DFT results

When the V_O–Li_Be complex in wurtzite beryllia (space group P63mc, #186) is calculated with HSE06 hybrid DFT (remark: shallow levels aren't counted), the most positive stable charge state is 1 e.
We ran HSE06 hybrid DFT on the tetragonal inverse spinel magnesium orthostannate(100) surface (outermost layer Mg (out of Mg2O2), subsurface 2 O, from the bulk band edges) and found that its EA is 2.17 eV.
We ran r2SCAN with HSE06 band edges on a F_O center in pyrite-type magnesium peroxide (remark: further charges may be stable) and found that its full width at half maximum of the emission band at 300 K for electron capture at charge 0 is 0.77 eV.
We ran r2SCAN meta-GGA on the Ga8Ge(010) surface (space group Fmmm, #69) (outermost layer 3 Ga, subsurface Ga2Ge) and found that its surface energy γ is 0.41 J/m^2.
When the Ga3Pd4Mg2(20-3) surface (space group C2/m, #12) (outermost layer Ga, subsurface Pd) is calculated with r2SCAN meta-GGA, the work function φ is 4.27 eV.
When the (110) surface of GdCu2O4 (space group C2/c) (ending in half a plane of Cu over GdO) is calculated with r2SCAN meta-GGA, the surface relaxation Δz of the outer Cu atoms (relative to the slab center, outward positive) is -0.28 Å.
We ran r2SCAN+rVV10 with HSE06 band edges on a Cl_O center in beta-lead monoxide (optimal growth conditions for forming the defect) and found that its formation energy (charge +1, Fermi level at VBM) is -0.45 eV, its formation energy (charge 0, Fermi level at VBM) is 2.50 eV and its formation energy (charge -1, Fermi level at VBM) is 5.58 eV.
When the Ti2CoS4(201) surface (space group C2/m, #12) (outermost layer S, subsurface Ti, S and Co) is calculated with r2SCAN meta-GGA, the surface relaxation Δz of the outer S atoms (relative to the slab center, outward positive) is 0.01 Å.
When F migration by the interstitial mechanism in Ir (space group Fm-3m) (fcc) is calculated with r2SCAN meta-GGA, the migration energy (Em) for three-dimensional transport is 1.58 eV.
We ran HSE06 hybrid DFT on the N_O–Cl_O complex in monoclinic gallium(III) oxide and found that its total magnetization for charge state q = +2 is 0 Bohr magnetons, its total magnetization for charge state q = +1 is 1 Bohr magnetons and its total magnetization for charge state q = 0 is 0 Bohr magnetons.
In the lab, SiC (4H, P63mc) shows an electron affinity of 3.2 eV. We ran r2SCAN meta-GGA on the 33R-silicon carbide(10-11) surface (outermost layer SiC, subsurface SiC and SiC, from the bulk band edges) and found that its EA is 3.65 eV.
When the (001) surface of MgCdGe2As4 (space group I-4) (ending in half a plane of CdGe over 2 As, from the bulk band edges) is calculated with HSE06 hybrid DFT, the EA is 4.06 eV.
When Cl on S's site in Ca(SCN)2 (space group C2/c) is calculated with r2SCAN with HSE06 band edges, the transition level ε(+/-) measured from the VBM is 1.49 eV and the transition level ε(+/-) measured down from the CBM is 3.11 eV.
We ran r2SCAN with HSE06 band edges on kesterite silver zinc tin sulfide and found that its p-type limit of EF − EV is 0.12 eV and its n-type pinning energy below the conduction band minimum is 0.11 eV.
We ran r2SCAN with HSE06 band edges on a V_O center in corundum-type Nb2Mg4O9 (Wyckoff position 6f (0.29, 0, 0.25), growth conditions most favorable for the defect) (remark: further charges may be stable) and found that its midgap formation energy is 0.50 eV.
We ran DD-RSH-CAM on an O_P center in BaP10 (space group Cmc21, #36) (4a site at (0, 0.19, 0.58)) and found that its transition level ε(+/-) measured from the VBM is 1.19 eV and its transition level ε(+/-) measured down from the CBM is 0.85 eV.
We ran r2SCAN with HSE06 band edges on O vacancy in GaVO4 (space group C2/m) (site 4i at 0.14 0 1.0, in the growth that favours it most) and found that its formation energy (charge +2, Fermi level at VBM) is -3.50 eV and its formation energy (charge +1, Fermi level at VBM) is -1.00 eV.
When a Ba_K center in HfAgKTe2Se (space group P21/m, #11) (optimal growth conditions for forming the defect) is calculated with r2SCAN+rVV10 with HSE06 band edges, the formation energy (charge +1, Fermi level at VBM) is 0.15 eV and the formation energy (charge 0, Fermi level at VBM) is 0.73 eV.
When the (001) surface of GaPO4 (space group C2221) (ending in half a plane of Ga over O) is calculated with r2SCAN meta-GGA, the surface relaxation Δz of the outer Ga atoms (relative to the slab center, outward positive) is -1.08 Å.
When La on Hf's site next to Ta on Hf's site in HfZrO4 (space group Pc) (an ordered alloy) is calculated with PBE0 (remark: some electrons of La_Hf–Ta_Hf(-3) may be the host's own; some electrons of La_Hf–Ta_Hf(-4) may be the host's own), the transition level ε(3-/4-) measured from the VBM is 5.67 eV.
When the N_O–N_O complex in sinoite (disilicon dinitride oxide) is calculated with PBE0, the metastable transition level ε(0/-) measured from the VBM is 3.14 eV and the metastable transition level ε(-/2-) measured from the VBM is 3.08 eV.
When the Bi2Ca2Ba2O(210) surface (space group I4/mmm, #139) (outermost layer Bi2Ca2Ba2O, subsurface Bi2Ca2Ba2O, from the bulk band edges) is calculated with r2SCAN+rVV10, the VBM depth below vacuum is 3.35 eV.
When interstitial Mg in MgTe (space group F-43m) (in the growth that favours it most) is calculated with r2SCAN+rVV10 with HSE06 band edges (remark: further charges may be stable), the formation energy (charge +2, Fermi level at VBM) is -2.52 eV, the formation energy (charge +1, Fermi level at VBM) is -0.04 eV and the formation energy (charge 0, Fermi level at VBM) is 2.72 eV.
When an O_i center in alpha-magnesium orthosilicate is calculated with r2SCAN with HSE06 band edges (remark: further charges may be stable), the emission FWHM at 300 K for hole capture in charge state -2 is 0.78 eV.